First-principles data

compound & system & method & remark & decadic logarithm of the reverse reaction rate constant, k in s⁻¹, at 250 °C \\
\hline
clean (100) surface of TiN & reaction [C6H13S]* + Mo(CO)6 → [C6H13S]Mo(CO)5* + CO at a full inhibitor layer of hexanethiol (bound by HexSH → C6H13S* + ½ H2; 5.6 per nm²), less one molecule per cell,, 1.78 nm² cell, gas at 10 Pa & transition-state theory on optB88-vdW//r²SCAN+rVV10 & not checked against measurements; a higher saddle may lie on the way; from a constrained structure, not a true saddle; other bonds change too; with estimated vibrations & 9.0 \\